First-principles data

* Ba₄FeCuO₄F₄ [Cmmm]: SevenNet-l3i5 (machine-learned potential) transverse speed of sound in a polycrystal 2.456 km/s, elastic Debye temperature 318.4 K